Simulation summary

Task: estimate the DFT (PBEsol) result for the (1 1 0) surface of PtAl (P4/mmm) (6.8 Å slab).
Answer: D(E) averaged from about 0.2 eV below to about 0.2 eV above EF 0.417 states/eV per atom

Q: What does DFT-LDA give for the (1 0 0) surface of Ti₂SiGe (Pmn2₁) (9.2 Å slab)?
A: The D(E) averaged from about 0.2 eV below to about 0.2 eV above EF is 0.631 states/eV per atom.

Task: estimate the DFT (PBEsol) result for the (1 1 0) surface of NbO (Pm-3m) (13.8 Å slab).
Answer: D(E) averaged from about 0.2 eV below to about 0.2 eV above EF 0.567 states/eV per atom

Task: estimate the DFT (PBE) result for the (1 1 0) surface of YNbPd (I4mm) (6.8 Å slab).
Answer: D(E) averaged from about 0.2 eV below to about 0.2 eV above EF 0.934 states/eV per atom

Task: estimate the DFT (PBEsol) result for the (1 0 0) surface of GeSi₃ (C2) (slab thickness 13.5 Å, H-passivated) (remark: doubtful).
Answer: D(E) averaged from about 0.2 eV below to about 0.2 eV above EF 0.036 states/eV per atom

Q: What does DFT (PBE) give for the (1 0 1) surface of L10 NiCu (P4/mmm) (6.0 Å slab) (remark: doubtful)?
A: The D(E) averaged from about 0.2 eV below to about 0.2 eV above EF is 1.307 states/eV per atom.

Q: What does DFT-LDA give for a 2D sheet of ZrSnSe₄ (P2/m) (layer number N = 1)?
A: The D(E) averaged from about 0.2 eV below to about 0.2 eV above EF is 0.220 states/eV per atom.

Q: What does DFT (PBE) give for CoNiB (Ima2)?
A: The D(E) averaged from about 0.2 eV below to about 0.2 eV above EF is 1.068 states/eV per atom, the spin polarization near the Fermi level is -39.26 % and the largest single-site spin moment (m_max) is 0.468 Bohr magnetons.

Q: What does DFT-LDA give for the (1 1 0) surface of half-Heusler NiMnSb (F-43m) (4.1 Å slab)?
A: The D(E) averaged from about 0.2 eV below to about 0.2 eV above EF is 0.623 states/eV per atom and the largest single-site spin moment (m_max) is 3.916 Bohr magnetons.

Q: What does DFT-LDA give for Zr2Ta3 (R-3m)?
A: The D(E) averaged from about 0.2 eV below to about 0.2 eV above EF is 1.663 states/eV per atom.

Q: What does DFT (PBE) give for the (100) surface of TaWN2 (Imm2) (5.8 Å film)?
A: The D(E) averaged from about 0.2 eV below to about 0.2 eV above EF is 0.640 states/eV per atom.

Q: What does optB88-vdW give for the (11-20) surface of Si2CGe (P3m1) (5.2 Å film)?
A: The D(E) averaged from about 0.2 eV below to about 0.2 eV above EF is 0.525 states/eV per atom.